Q: What does r2SCAN+U give for RuMnO₄ in I4₁md?
A: The calculated density is 6.11 g/cm³, the energy relative to competing phases is -1 meV/atom and the density of states at the Fermi energy is 0.09 per eV per atom.

Q: What does DFT-r2SCAN give for RbLiCaTe2 in I-4m2?
A: The calculated density is 3.45 g/cm³, the energy relative to competing phases is 107 meV/atom and the crystal binding energy relative to isolated atoms is 3.21 eV atom⁻¹.

Task: estimate the DFT (LDA) result for Cs4Al3F13 in P4/mmm.
Answer: calculated density 4.77 g/cm³

Q: What does r2SCAN+U give for CrMnO₃ in R3?
A: The calculated density is 5.19 g/cm³.

Q: What does DFT-r2SCAN give for YLiS₂ in Cm?
A: The calculated density is 3.21 g/cm³, the energy relative to competing phases is 58 meV/atom and the crystal binding energy relative to isolated atoms is 4.97 eV atom⁻¹.

Task: estimate the DFT-r2SCAN result for InLiGeO₄ in Pnma.
Answer: calculated density 5.25 g/cm³, energy relative to competing phases -10 meV/atom and crystal binding energy relative to isolated atoms 4.72 eV atom⁻¹

Task: estimate the r2SCAN+U result for HfCoF₆ in P-1.
Answer: calculated density 4.95 g/cm³ and energy relative to competing phases 15 meV/atom

Task: estimate the DFT-PBE result for zircon-type VCeO₄.
Answer: calculated density 4.81 g/cm³, crystal binding energy relative to isolated atoms 6.69 eV atom⁻¹ and density of states at the Fermi energy 0.95 per eV per atom
In experiments on VCeO4 (I41/amd), the density is 4730 kg/m³ (295 K).